WC predicts that SrPtIn₂ (001) (Cmcm, no. 63) (3.9-Å-thick slab) has a calculated band gap of 0.00 eV.
GGA-PBE gives Ge substituting for Ga in chalcopyrite CuGaSe2 (I-42d) (1 in 8) a calculated gap between filled and empty levels of 0.000 eV.
GGA-PBE predicts that Cu_Cd in MgCdZnO₃ (Imm2, no. 44) (1 out of 5) has a lattice constant a of 3.335 Å, a lattice constant b of 3.342 Å, a lattice constant c of 14.42 Å, a mean distance from the doped site to its 4 nearest neighbours of 2.021 Å and a change in volume per atom of -2.452 %.
PBE+D3 gives Sn9Se16Cl2 (C2/m) (close pair) (remark: doubtful: it includes the strain energy of another functional's geometry) an interaction energy of the pair (negative for attraction) of 0.048 eV.
PBE+D3 gives beta-LiPb (110) (Pm3̄m, no. 221) (14.9-Å-thick slab) a density of states within about 0.2 eV of the Fermi level of 0.424 states/eV per atom.
r2SCAN+SOC gives a (10-10) film of TaN (~7 Å thick, outermost Ta replaced by Nb) a calculated band gap of 0.00 eV.
AM05 gives Fe₂Co (010) (Fmmm, no. 69) (4.0-Å-thick slab) a density of states within about 0.2 eV of the Fermi level of 0.857 states/eV per atom, a spin polarisation near the Fermi level of -52.29 % and a largest spin moment on one atom of 2.689 μB.
DFT-LDA predicts that Al_Be in α-quartz BeF₂ (1 out of 9) (remark: doubtful: it includes the strain energy of another functional's geometry) has a substitution energy of 2.53 eV.
GGA-PBE predicts that AlIn (P4/mmm, no. 123) has a resistivity times mean free path, ρλ (along c) of 5.117 10⁻¹⁶ Ω m².
GGA-PBEsol gives CdIn₂Se₄ (101) (I4̄2m, no. 121) (15.5-Å-thick slab) a mean distance to the nearest neighbour of 2.565 Å, a distance between the film's outermost nuclei of 14.65 Å and a shortest distance between two atoms of 2.468 Å.
MS2 gives Al₄PAs₂Sb (Cm, no. 8) a calculated band gap of 1.20 eV.
PBE+D3(BJ) predicts that Pt₂Te₃ (C2/m, no. 12) has a lattice constant a of 6.960 Å, a lattice constant b of 4.018 Å and a lattice constant c of 16.81 Å.
RPBE predicts that Mg₂AsCl (112̄0) (R3m, no. 160) (8.7-Å-thick slab) has an electron affinity of 4.19 eV.
GGA-PBE gives K₄AgAuAs₂ (C2/m, no. 12) an electron effective mass of 0.42 m_e.
GGA-PBEsol predicts that Pd4Te7Se (R3) has a volume of 23.1 Å³/atom.
GGA-PBEsol predicts that hcp Fe (0001) (P6₃/mmc, no. 194) (3.8-Å-thick slab) (remark: doubtful) has a mean distance to the nearest neighbour of 2.270 Å, a distance between the film's outermost nuclei of 1.786 Å and a shortest distance between two atoms of 2.270 Å.
GGA-PBE gives ScCdInO₄ (R3m, no. 160) a lattice constant a of 3.495 Å, a lattice constant c of 28.26 Å, a density of 5.600 g/cm³, a mean distance to the nearest neighbour of 2.137 Å and a shortest distance between two atoms of 2.019 Å.
PET-OMAD-S (machine-learned potential) gives a neutral Cu vacancy in Cu4IBr3 (P-43m) (32-atom cell, from the pure elements) a formation energy of -0.71 eV.
PET-OMat-S (machine-learned potential) gives SnGeSe4 (I-4) (remark: doubtful: it relaxed to a cell whose proportions differ from the given one's by over 8%) a formation energy of -0.29 eV/atom.
DFT-LDA gives V_Mo[0] (next to 6 Te) in Mo₂STe₃ (P3m1, no. 156) (24-atom host supercell, chemical potentials taken from the elemental phases) (remark: doubtful: it includes the strain energy of another functional's geometry) a formation energy of 2.91 eV.
GGA-PBEsol gives alpha-quartz GeO₂ (0001) (9.5-Å-thick slab) a mean distance to the nearest neighbour of 1.763 Å, a distance between the film's outermost nuclei of 7.358 Å and a shortest distance between two atoms of 1.743 Å.
PET-OMat-S+D3(BJ) (machine-learned potential) predicts that a sheet of MnBi₂Se₂Te₂ (R3̄m, no. 166) (number of layers: 1) has a cleavage energy of 0.36 J/m2.
r²SCAN predicts that a neutral Ta-on-Sn antisite in TaSnS4 (P2/m) (24-atom cell, from the pure elements) (remark: doubtful: it includes the strain energy of another functional's geometry) has a formation energy of -1.99 eV.
GGA-PBEsol gives V_Nb[0] in zircon-type BNbO₄ (36-atom simulation cell) a net spin moment of the cell of 5 μB and a largest spin moment on one atom of 0.433 μB.
AM05 predicts that CdZnNbVO₇ (P1, no. 1) has a hole mass (harmonic mean over directions) of 2.829 m_e.
GGA-PBEsol predicts that NaLiTaNbO₆ (R3, no. 146) has a bulk modulus of 84 GPa.
SevenNet-l3i5+D3(BJ) (machine-learned potential) gives Cl substituting for S (site 1 of 3) in Be2Zn4S3Se3 (P1) (1 in 9) a substitution energy of 0.13 eV.
DFT-LDA gives SiGeS2Se2 (P21/m) a calculated band gap of 0.00 eV.
r²SCAN gives KAlTe₂ (I4/mcm, no. 140) a volume of 32.8 Å³/atom.
GGA-PBE predicts that V_Ni[0] in PdNiGe (P4/nmm, no. 129) (24-atom simulation cell) has a density of states within about 0.4 eV of the Fermi level of 0.240 states/eV per atom.
PET-MAD-S 1.6 (machine-learned potential) gives Hf₃Ge₂ (P4/mbm, no. 127) a formation energy of -0.75 eV/atom.
r²SCAN predicts that Cu_Li in Li₃Ag (P6₃/mmc, no. 194) (1 out of 18) (remark: doubtful: it includes the strain energy of another functional's geometry) has a substitution energy of 0.25 eV.